Calculated properties

TiCd$_{2}$GeO$_{6}$ in R3, under biaxial strain of +2% in the (0001) plane, other dimensions fixed / SevenNet-0 (machine-learned potential) / strain energy: 11.37 meV atom⁻¹ / avg. in-plane stress (+ = tension): 7.236 GPa